Computed values

With r²SCANh, we obtain for Ag4In4PoO4(SeO4)7 (space group Cm, no. 8) a heat of formation of -0.84 eV atom⁻¹. Calculations on Er5S7 (space group C2/m, no. 12) with DFT-r2SCAN yield a heat of formation of -2.39 eV atom⁻¹. Calculations on ZrPdSi (space group Pnma, no. 62) with DFT-r2SCAN yield a heat of formation of -1.04 eV atom⁻¹. With DFT-r2SCAN, we obtain for Ti53AgC27N27 (space group P1, no. 1) a heat of formation of -1.43 eV atom⁻¹. With optB86b-vdW, we obtain for rhombohedral Sb2Te3 (space group R-3m) a heat of formation of -0.12 eV atom⁻¹. As measured, it has a formation enthalpy of -56.5 kJ/mol (rhombohedral, 298 K). With r²SCANh, we obtain for Bi3ScO6 (space group R-3, no. 148) (nonmagnetic calculation) a heat of formation of -1.84 eV atom⁻¹. Calculations on hexagonal Y3Ge5 (space group P-62c, no. 190) with DFT-r2SCAN yield a heat of formation of -0.77 eV atom⁻¹. Calculations on CoMnO4 (space group Pmc21, no. 26) with r²SCAN+U+rVV10 yield a heat of formation of -1.28 eV atom⁻¹.